Computed values

| Compound | Space group | System | Theory | Ionization potential [eV] |
|---|---|---|---|---|
| WAlO4 | C2/m | (20-1) surface | r2SCAN meta-GGA | 5.73 |